When a (100)-oriented surface of Zn$_{2}$AuMg [No. 119] (6.1-Å-thick slab) is calculated with r²SCAN, the ⟨d$_{NN}$⟩ is 2.719 Å, the slab thickness between the outermost nuclei is 4.556 Å and the shortest interatomic contact is 2.633 Å.

We ran OFR2 on a Si substitutional on C in 211 MAX phase AlV$_{2}$C (on 1 of 8 sublattice sites) (remark: doubtful: it includes the strain energy of another functional's geometry) and found that its substitution energy E$_{sub}$ is 4.32 eV.

When a (010)-oriented surface of Sn$_{2}$CuAs$_{3}$ [No. 9] (18.7-Å-thick slab) is calculated with PBEsol, the work function Φ is 4.53 eV.

When Pd$_{4}$Sr$_{2}$P$_{3}$ [No. 119] is calculated with HISS, the D(E) averaged from about 0.2 eV below to about 0.2 eV above E$_{F}$ is 0.280 states/eV per atom.

We ran optB86b-vdW on Cr [No. 223] and found that its D(E) averaged from about 0.4 eV below to about 0.4 eV above E$_{F}$ is 0.848 states/eV per atom.

We ran PBEsol on Al$_{2}$B$_{2}$P$_{3}$Sb [No. 160] and found that its volume is 17.6 Å³/atom.

We ran PET-MAD-S 1.6 (machine-learned potential) on a Sb substitutional on Ge (site 1 of 4) in Ge$_{4}$Si$_{5}$C$_{3}$ [No. 156] (on 1 of 12 sublattice sites) and found that its substitution energy E$_{sub}$ is 0.97 eV.

We ran r²SCAN on Hg$_{2}$MgSSe$_{2}$ [No. 1] and found that its theoretical band-gap energy is 0.62 eV.

We ran HSE06 on a (11$\bar{2}$0)-oriented surface of ZnCaOS [No. 186] (5.6-Å-thick slab) and found that its surface energy σ is 0.78 J m-2.

When In$_{5}$Zn$_{2}$Hf$_{4}$ [No. 10] is calculated with r2SCAN+SOC, the D(E) averaged from about 0.4 eV below to about 0.4 eV above E$_{F}$ is 0.359 states/eV per atom.

When a (010)-oriented surface of Al$_{5}$CuPtSr [No. 44] (10.9-Å-thick slab) is calculated with PBEsol, the theoretical band-gap energy is 0.00 eV.

We ran HISS on a (11$\bar{2}$0)-oriented surface of ScKSe$_{2}$ [No. 166] (5.9-Å-thick slab) and found that its conduction band minimum below the vacuum level is 2.43 eV.

When a (100)-oriented surface of CuHfGe$_{2}$ [No. 129] (7.5-Å-thick slab) is calculated with PBEsol, the work function Φ is 4.46 eV.

We ran r²SCAN on a Mn substitutional on Nb in A15 Nb$_{3}$Ge (on 1 of 24 sublattice sites) and found that its substitution energy E$_{sub}$ is 0.21 eV.

When Rh$_{5}$Hf$_{4}$Sc [No. 123] is calculated with PBEsol, the D(E) averaged from about 0.2 eV below to about 0.2 eV above E$_{F}$ is 0.864 states/eV per atom.

We ran r²SCAN on the neutral Zn vacancy in Zn$_{4}$Pt$_{2}$Rh [No. 139] (28-atom simulation cell) and found that its D(E) averaged from about 0.4 eV below to about 0.4 eV above E$_{F}$ is 0.270 states/eV per atom.

When a (11-20) film of Cs3K2AuAs2 (about 9 Å thick (on the ordered crystal's own axes), with Cu for the outermost Au) is calculated with r²SCAN, the ionization energy is 2.12 eV.

We ran HSE06 on the (001) surface of PbPo [Fm-3m] (9.9 Å film) and found that its surface energy σ is 0.21 J m-2.

When a Si substitutional on Mn in C38-type AlMnGe (on 1 of 8 sublattice sites) is calculated with r2SCAN+rVV10, the D(E) averaged from about 0.4 eV below to about 0.4 eV above E$_{F}$ is 0.305 states/eV per atom, the near-E$_{F}$ spin polarization is 23.63 %, the net magnetic moment of the simulation cell (spin only) is 17.94 μB and the maximum atom-resolved spin moment is 3.047 μB.

When AlPd$_{6}$Mo [No. 123] is calculated with r²SCAN, the D(E) averaged from about 0.4 eV below to about 0.4 eV above E$_{F}$ is 0.531 states/eV per atom, the near-E$_{F}$ spin polarization is 37.57 % and the maximum atom-resolved spin moment is 0.957 μB.

When a Pd substitutional on Pt (site 3 of 3) in CuPt$_{3}$La$_{4}$ [No. 25] (on 1 of 12 sublattice sites) is calculated with r2SCAN+SOC (remark: doubtful: it includes the strain energy of another functional's geometry), the substitution energy E$_{sub}$ is 0.80 eV.

We ran r²SCAN on a (100)-oriented surface of NiCs$_{2}$Cl$_{5}$ [No. 107] (14.4-Å-thick slab) and found that its ionization energy is 6.69 eV.

When the neutral Hf vacancy (site 2 of 2) in VHf$_{4}$C$_{5}$ [No. 166] (30-atom simulation cell) is calculated with r²SCAN, the mean outward relaxation of the nearest neighbours around the defect is 0.117 Å and the maximum host-atom displacement is 0.142 Å.

When a (110)-oriented surface of Al$_{4}$Cu$_{3}$Mn [No. 123] (8.2-Å-thick slab) is calculated with r²SCAN, the work function Φ is 4.56 eV.